DFT results

Q: What does scattering in proportion to the density of states in r2SCAN with spin-orbit coupling give for orthorhombic BaZrTe3 (space group No. 62) (temperature: 300, doping: 20)?
A: The Seebeck coefficient with 10²⁰ electrons per cm³ at 300 K, with scattering in proportion to the density of states is -63 μV/K and the Seebeck coefficient with 10²⁰ holes per cm³ at 300 K, with scattering in proportion to the density of states is 103 μV/K.